conversion of adsorbed (CH3)2NNH2 to adsorbed CH3N(CH2)NH2 plus adsorbed hydrogen on Ru(0001) covered beforehand by 1.3 hfac per nm², 1.59 nm² cell, hfac: hexafluoroacetylacetonate | harmonic transition-state theory on rev-vdW-DF2 (remark: this method missed its lab check on clean surfaces' barriers; any barrier to entering the layer is left out; may be too fast, as any rise to the separated fragments isn't counted) | log10 of the reaction probability per collision from the gas (300 °C, if the layer doesn't block it) 0.0